Simulation summary

crystal, space group, case, method, remark, formation energy [eV]
cubic AuGaZr6, "Pm-3, No. 200", "neutral He interstitial defect (He_i), 32-atom cell, chemical potentials of the pure elements", r²SCAN+D3(BJ)-ATM, -, 2.4
UAs, Fm-3m, "neutral U interstitial, 32-atom cell, As-rich", MACE-MPA-0 (machine-learned potential), -, 3.6
tetragonal Cu4La4O4SSe3, "P4mm, No. 99", "neutral interstitial S (S_i), 32-atom cell, chemical potentials of the pure elements", DFT (r2SCAN), -, 1.6
VSnS4, P2/c, "neutral S-on-Sn antisite, 24-atom cell, from the pure elements", DFT-LDA, doubtful: it includes the strain energy of another functional's geometry, 1.8
Zn8S3Se4Te, Pm, "neutral Se interstitial, 32-atom cell, from the pure elements", r²SCAN+D4, -, 2.5
Y8Sb3PTe4, R-3m, "neutral Y vacancy (next to 3 Sb and 3 Te), 32-atom cell, from the pure elements", r²SCAN+SOC, doubtful: it includes the strain energy of another functional's geometry, 1.8
cubic AgAuCa2, "Fm-3m, No. 225", "neutral Au vacancy (V_Au), 32-atom cell, chemical potentials of the pure elements", MS0, doubtful: it includes the strain energy of another functional's geometry, 1.7
orthorhombic Cu3GaSr4, "Pmm2, No. 25", "neutral Sr vacancy (V_Sr) (next to 7 Cu and 6 Sr), 32-atom cell, chemical potentials of the pure elements", SevenNet-l3i5 (machine-learned potential), -, 1.3
zincblende AsIn, "F-43m, No. 216", "neutral As vacancy (V_As), In-rich limit, 32-atom supercell", DFT (PBEsol), -, 2.2
ZrIBr2, Amm2, "neutral Zr-on-I antisite, 32-atom cell, from the pure elements", vdW-DF2, doubtful: it includes the strain energy of another functional's geometry, 4.9
tetragonal IrRu5W2, "I4/mmm, No. 139", "neutral Ru vacancy (V_Ru) (next to 8 Ru and 4 W), 32-atom cell, chemical potentials of the pure elements", hybrid DFT (HSE06), doubtful: it includes the strain energy of another functional's geometry, 3.3
orthorhombic CuSr, "Pnma, No. 62", "neutral Cu vacancy (V_Cu) (site 2 of 2), Cu-rich limit, 32-atom supercell", PET-MAD-S 1.6 (machine-learned potential), -, 0.4
Sn2GeS3Se3, P3m1, "neutral Sn interstitial, 36-atom cell, from the pure elements", rVV10, doubtful, -0.9
monoclinic GeMg3N8Si4, "C2, No. 5", "neutral Mg-on-Si antisite defect (Mg_Si) (site 2 of 3), 32-atom cell, chemical potentials of the pure elements", WC, doubtful: it includes the strain energy of another functional's geometry, 0.6
CaSc2Pd2, P4/mbm, "neutral Pd interstitial, 30-atom cell, from the pure elements", hybrid DFT (HSE06), doubtful: it includes the strain energy of another functional's geometry, -0.9
tetragonal CN4Ti5, "I4/mmm, No. 139", "neutral N vacancy (V_N) (site 2 of 2), 50-atom cell, chemical potentials of the pure elements", hybrid DFT (HSE06), doubtful: it includes the strain energy of another functional's geometry, 2.6
tetragonal Ge2La2Pd5, "P4/mmm, No. 123", "neutral Pd-on-Ge antisite defect (Pd_Ge), 36-atom cell, chemical potentials of the pure elements", r²SCAN+SOC, doubtful: it includes the strain energy of another functional's geometry, 0.3
monoclinic AgF4NaO4V2, "P2/c, No. 13", "neutral Ag vacancy (Vac_Ag), 48-atom cell, chemical potentials of the pure elements", N12, doubtful: it includes the strain energy of another functional's geometry, 1.5
triclinic CdHg6Te7, "P1, No. 1", "neutral interstitial Hg (Hg_i), 28-atom cell, chemical potentials of the pure elements", mBEEF, doubtful: it includes the strain energy of another functional's geometry, 1.7
triclinic Mo2Se5Ta2Te3, "P1, No. 1", "neutral Ta vacancy (V_Ta) (next to 5 Se and 1 Te), 24-atom cell, chemical potentials of the pure elements", DFT-LDA, doubtful: it includes the strain energy of another functional's geometry, 3.5
tetragonal Ag4LaMg5, "P4/mmm, No. 123", "neutral Ag vacancy (V_Ag) (site 2 of 2), 40-atom cell, chemical potentials of the pure elements", DFT (PBEsol), -, 0.9
tetragonal GeRh4Sb3Sr2, "P-4m2, No. 115", "neutral Rh-on-Sb antisite defect (Rh_Sb) (4-fold site), 30-atom cell, chemical potentials of the pure elements", hybrid DFT (HSE06), doubtful: it includes the strain energy of another functional's geometry, 1.5
Fe5Ni3B4, Amm2, "neutral Fe vacancy (site 1 of 4), 36-atom cell, from the pure elements", PET-OMat-S (machine-learned potential), -, 1.4
rhombohedral MgPd4ScSn2, "R-3m, No. 166", "neutral Mg-on-Sc antisite defect (Mg_Sc), 32-atom cell, chemical potentials of the pure elements", hybrid DFT (HSE06), doubtful: it includes the strain energy of another functional's geometry, 0.9